Computed values

| Compound | Symmetry | Functional | Remark | Highest Γ-point phonon frequency [1/cm] |
|---|---|---|---|---|
| C$_{4}$H$_{12}$F$_{4}$O$_{2}$S$_{2}$Sn$_{2}$ | P$\bar{1}$, no. 2 | CHGNet 0.3.0+D3(BJ) (machine-learned potential) | without LO-TO splitting | 2936 |